Crystal, Space group, Method, Result
Cs2SnSeS2, C2/m, r2SCAN+rVV10, shortest Sn–S distance 2.34 Å; shortest Sn–Se distance 2.46 Å; shortest Cs–S distance 3.38 Å
La4NiCo3O12, P-1, r2SCAN+U, shortest Co–O distance 1.88 Å; shortest Ni–O distance 2.00 Å; shortest La–O distance 2.39 Å
Zn₁₁RhSr, C2/m, DFT-r2SCAN, shortest Rh–Zn distance 2.53 Å; NN Zn–Zn separation 2.53 Å; shortest Sr–Zn distance 3.21 Å
Zr2IrGe2, P4/mbm, DFT-r2SCAN, shortest Ir–Ge distance 2.48 Å; shortest Zr–Ge distance 2.76 Å